Computed values

HSE06 ΔSCF gives a Si atom (bonded to 1 F at 1.60 Å, 1 O at 1.65 Å, 1 Si at 2.31 Å and 1 Ge at 2.33 Å; bonded to the added F; 0.7 Å into the Si0.75Ge0.25 from the Si0.75Ge0.25/SiO2 interface at the channel's upper face) at a Si dangling bond (backed by one Ge, one O and one Si) with added F (charge 0; 0.2 Å into the Si0.75Ge0.25 from the Si0.75Ge0.25/SiO2 interface at the channel's upper face) in a stack of HfO2/SiO2 bilayer on (001)-oriented Si0.75Ge0.25 epitaxially strained to the Si lattice (remark: atoms' shifts narrowly missed their lab check; one small model of the interface; the alloy is an ordered stand-in; the frozen core made Si's shifts 12% too large in test molecules) a Si 2p core-level shift relative to the mean binding energy inside defect-free Si0.75Ge0.25 of 1.88 eV. TASK on r2SCAN geometries predicts that InN (hexagonal, P63mc) with 6.25% Sn occupancy on the In site (2.0×10²¹ cm⁻³) (neutral dopants arranged periodically, fixed undoped r2SCAN cell, without spin-orbit interaction) (remark: not checked against measurements) has a shift of the valence band maximum on doping, referenced to the host atomic cores of -0.061 eV, a spectral weight retained by the valence band edge of 90 %, a percentage contribution of tin to the valence band maximum (VBM) of 0.3 %, a change in CBM energy due to doping, with the host atom cores as reference of -0.250 eV, a spectral weight retained by the conduction band edge of 97 % and an atom-projected weight of Sn at the conduction band edge EC of 4.5 %. HSE06 on r2SCAN+rVV10 geometries predicts that polar orthorhombic Hf0.5Zr0.5O2 (space group Pca2_1) with 6.25% of the cations replaced by Zn and 6.25% by W (σ = 0, Hf14Zr14Zn2W2O64 SQS (one configuration), homogeneous P reversal through Pbcm, O anions traversing the metal planes) (remark: not checked against measurements) has a ferroelectric switching barrier of 160.0 meV per formula unit. DD-PBE0 on HSE06 geometries predicts that Sc on Hf's site next to W on Hf's site in monoclinic HfO2 (P21/c) (charge +2, spin 1/2, about C1 symmetry, nucleus: W with 7 O at 1.85 to 2.25 Å, part of the defect, 3.66 Å from the atom with the most spin) (remark: transition-metal guests' couplings missed their lab check; the isotropic part lacks core polarization) has a b(¹⁸³W) (hyperfine tensor with A∥ = a + 2b) of 0.13 MHz. harmonic transition-state theory on RPBE//rev-vdW-DF2 gives the reaction Si2H6* → 2 SiH3* on Si-terminated tetragonal MoSi2(112) precovered with 4.0 N(CH3)2 per nm² (1.24 nm² cell) (remark: the barrier may be too high, as the path starts above the reactants' lowest state; the reactant is unbound in this method, so this means little) a 200 °C forward rate constant, log10(k/s⁻¹) of -15.9, a 300 °C forward rate constant, log10(k/s⁻¹) of -11.3 and a 400 °C forward rate constant, log10(k/s⁻¹) of -8.0. harmonic transition-state theory on RPBE//rev-vdW-DF2 gives the conversion of adsorbed CH2CHCH and adsorbed oxygen into adsorbed CHCHCH and adsorbed OH on Pt(111) a log10 of the forward rate constant in site⁻¹ s⁻¹ at 200 °C and unit coverages of 1.4, a log10 of the forward rate constant in site⁻¹ s⁻¹ at 300 °C and unit coverages of 3.5, a log10 of the forward rate constant in site⁻¹ s⁻¹ at 400 °C and unit coverages of 5.0 and a log10 of the site-normalized backward rate constant in s⁻¹ at unit coverages, 300 °C of 4.6. LDA gives polar orthorhombic Hf0.5Zr0.5O2 (space group Pca2_1) with 3.12% of the cations replaced by Zn and 3.12% by W (cell relaxed to zero stress, single Hf15Zr15ZnWO64 SQS, all units switched together via the tetragonal structure) (remark: the same calculation in r2SCAN+rVV10 missed its lab check; the tetragonal structure is no minimum here, so the path may pass by others; real films switch at far lower fields) an intrinsic coercive field from the maximum slope of the switching path, forward of 12.8 MV/cm and an Ec,int from the path's maximum slope, backward direction of 12.6 MV/cm. r2SCAN + T-matrix and Boltzmann transport predicts that interstitial N in wurtzite BeO (P63mc) (charge -1, no free-carrier scattering, 1e20 defects/cm³, averaged over directions) (remark: this method missed its lab check on dopants that give free carriers; the defect's scattering is probably a little low) has a lattice thermal conductivity at room temperature with a boundary scattering length of 20 nm of 40.6 W/(m·K), a lattice thermal conductivity at room temperature with a boundary scattering length of 100 nm of 80.6 W/(m·K) and a lattice thermal conductivity at room temperature with a boundary scattering length of 1000 nm of 123 W/(m·K). HSE06-D3(BJ)//r2SCAN+rVV10 with a ωB97M-V cluster correction predicts that the etch step (*N)SiF3 + H2O(g) → *NH + SiF3(OH)(g) (H2O breaking the last Si-N back bond; once the site has reacted with 2 HF; the site also has a dative bond to *NH2) on β-Si3N4(10-10) with 4.5 NH2 and 4.5 NH per nm² (1.32 nm² cell) (remark: r2SCAN+rVV10 missed its lab check on barriers; a higher saddle may lie on the way) has a forward barrier from the adsorbed state of 0.91 eV and a transition-state energy relative to the separated reactants of 0.29 eV. LDA + Kubo-Greenwood on PBEsol geometries gives Ti randomly substituted for Al in orthorhombic Al2Ti intermetallic (Cmmm, #65) (defect concentration 9% on the Al sublattice, 6.2 per 100 sites overall, FM starting configuration, frozen lattice, orientationally averaged) (remark: relaxed without spin) a spin-up residual resistivity (spin parallel to the initial moments) of 270 μΩ-cm and a residual resistivity ρ_↓ of the spin channel antiparallel to the initial magnetic moments of 270 μΩ-cm. LAK on r2SCAN geometries gives an O atom (bonded to 1 In, 2 Ga and 1 Zn; 2.42 Å from the defect) at an O vacancy (charge 0; the missing O was bonded to 1 In and 2 Ga; nearest metals Ga at 1.6 Å, Ga at 1.6 Å, In at 2.3 Å, Ga at 3.5 Å and Ga at 3.8 Å) in amorphous indium gallium zinc oxide with an atomic ratio of In:Ga:Zn = 2:3:1 (remark: such values missed their lab check; a learned potential made the glass) a ¹⁷O quadrupole coupling constant (C_Q) of 1.48 MHz. RPBE on r2SCAN geometries predicts that Bi diffusion via vacancies in cubic titanium nitride (TiN) (Fm-3m, #225) (on the N sublattice, in a pair with one N vacancy) (remark: the same calculation in r2SCAN missed its lab check) has a Q at fixed vacancy concentration of 2.33 eV. r2SCAN+rVV10 predicts that the band of the wag of H bonded to B and Si (mixed with the motion of the slab's own bonds; twist of BH2 bonded to two Si; one mode per cell) at the reacting site after the step B2H6(g) → BH3* + BH3(g) (at the two atoms of one dimer (bare Si and bare Si)) on otherwise H-terminated Si0.25Ge0.75(001)-(2×1) (cell covering 2.5 square nanometres) (remark: the product may have lower forms) has a participation of the named motion in the band of 40 %. PBEsol ΔSCF on r2SCAN+rVV10 geometries gives an N atom (bonded to 2 C and Ta, and to W of the surface; one of 3 alike) of intact adsorbed Ta(NMe2)5 on bare W(110) slab (surface concentration Γ = 0.88 nm⁻²) (remark: its lab check passed, but had no case like this; partly dissociated, with a bond stretched by over 18%; at best metastable, as a reacted form is lower) an EB(N 1s) (EF = 0, calibrated to one experimental line) of 398.70 eV. harmonic transition-state theory on r2SCAN+rVV10//rev-vdW-DF2 gives dissociation of adsorbed Ni(CH3N(CH3)CH2CHN(CH3)CH3)Cl2 into adsorbed NiCl2 and adsorbed CH3N(CH3)CH2CHN(CH3)CH3 on Ni(111) (remark: the same calculation in rev-vdW-DF2 missed its lab check on barriers; the barrier may be far too high, as the path may not begin at the reactant's lowest pose) a 200 °C forward rate constant, log10(k/s⁻¹) of 2.5, a 300 °C forward rate constant, log10(k/s⁻¹) of 4.3, a 400 °C forward rate constant, log10(k/s⁻¹) of 5.6 and a log10 of the site-normalized backward rate constant in s⁻¹ at unit coverages, 300 °C of 5.6. HSE06 predicts that the Ru_{i} defect in tetragonal Al2SbAs (P-4m2, #115) (atomically ordered alloy) (remark: a lower state may be missing; this method missed its lab check) has a lowest value of q among the stable charge states of 0.00 e. HISS gives C substituting for O, with H added, near the a-Al2O3/a-InGa3Zn2O8 interface (d_int = 1.8 Å (in a-InGa3Zn2O8, from interface #1)) (remark: one site in one model; includes a wider rearrangement of the stack; an unsure charge correction; its depth differs with its charge; the passivant doesn't stay bonded at the defect; not checked against measurements) a binding energy Eb referenced to an isolated H atom, positive for a bound state, for the Fermi level at the valence band maximum of amorphous InGa3Zn2O8 of 5.44 eV and a hydrogen binding energy (positive when bound, relative to the free atom) for a midgap Fermi level in amorphous InGa3Zn2O8 of 3.54 eV. r2SCAN+rVV10 gives antipolar orthorhombic (Pbca) Hf0.5Zr0.5O2 with N on 3.12% of the anion sites and compensating vacancies on 1.56% of the O sites (clamped to the polar phase's (111) plane at -2% biaxial strain, in its own lowest orientation, one quasi-random Hf16Zr16O61N2 cell) a mean qB(Hf) of 2.71 e, a mean qB(Zr) of 2.67 e, a mean qB(O) of -1.35 e and a mean qB(N) of -1.71 e. LAK on r2SCAN geometries gives a Ga atom (bonded to 5 O; to 6 O without the defect; 2.34 Å from the defect) at an O vacancy holding one H (charge +1; as H on metal; the missing O was bonded to 1 In, 2 Ga and 1 Zn; nearest metals Ga at 1.8 Å, Zn at 2.1 Å, Ga at 2.3 Å, In at 2.4 Å and Ga at 3.5 Å) in amorphous indium gallium zinc oxide with an atomic ratio of In:Ga:Zn = 1:4:1 (remark: such values missed their lab check; a learned potential made the glass) a quadrupole interaction constant C_Q of the ⁷¹Ga nucleus of 18.1 MHz. r2SCAN+rVV10//rev-vdW-DF2 gives the surface reaction SiH2F(a) → SiHF(a) + H(a) on the Si termination of HfSi(210) (unit cell axes b < c < a) (remark: not checked against measurements) a ΔE of reaction with adsorbates at infinite separation of 0.18 eV. HSE06 predicts that an Ag_{Zn}-V_{O} pair in wurtzite zinc oxide (P63mc, #186) (charge +2, spin 1/2, about Cs symmetry, nucleus: O with 3 Zn at 1.98 to 2.01 Å and 1 Ag at 2.13 Å, 2.13 Å from the atom with the most spin) has a principal component of A(¹⁷O) with the smallest absolute value of -14.5 MHz, an oxygen-17 hyperfine interaction tensor eigenvalue with the middle absolute value of -14.8 MHz, a ¹⁷O HFC principal value Aii (greatest in magnitude) of -143 MHz and a core contribution to the ¹⁷O Fermi contact term of 37.0 MHz. r²SCAN gives tetragonal ruthenium dioxide (RuO2) (P42/mnm, #136) (rutile-type structure, uniaxial tension along [100], other stresses relaxed) (remark: run without spin, though a magnetic state lies lower at the highest stress; past the first instability in r2SCAN) a lateral strain ε_lat normal to the plane containing the load axis and [010] at 17.5% longitudinal tensile strain of -1.5 %, a lateral strain ε_lat normal to the plane containing the load axis and [010] at 20% longitudinal tensile strain of -1.8 %, a lateral strain ε_lat normal to the plane containing the load axis and [010] at 22.5% longitudinal tensile strain of -2.0 %, a lateral strain ε_lat normal to the plane containing the load axis and [010] at 25% longitudinal tensile strain of -2.1 %, a lateral strain ε_lat normal to the plane containing the load axis and [010] at 27.5% longitudinal tensile strain of -2.2 % and a lateral strain ε_lat normal to the plane containing the load axis and [010] at 30% longitudinal tensile strain of -2.2 %. binary-encounter-Bethe (BEB) theory on G0W0 levels//ωB97X-D3(BJ) gives gaseous mmp (name: 1-methoxy-2-methyl-2-propoxyl radical) (remark: not checked against measurements) a Maxwellian EII rate coefficient at kT_e = 2 eV of 2.5e-16 m³/s, a Maxwellian EII rate coefficient at kT_e = 3 eV of 2.4e-15 m³/s, a Maxwellian EII rate coefficient at kT_e = 5 eV of 1.8e-14 m³/s and a Maxwellian EII rate coefficient at kT_e = 10 eV of 1.1e-13 m³/s. r2SCAN+rVV10 predicts that a loss peak (mostly the O-H stretch of hydrogen-bonded OH bonded to Si) in the infrared difference spectrum (after less before, reacting groups only, field normal to the surface, 20 cm-1 line width) of the step O-H* + HfCl4 → O-HfCl3* + HCl on α-quartz SiO2(10-10) with a vicinal OH density of 7.6 per nm² (cell covering 1.3 square nanometres) (remark: such values missed their lab check in r2SCAN+rVV10; the product may have lower forms) has a harmonic normal-mode frequency of 3406 cm-1.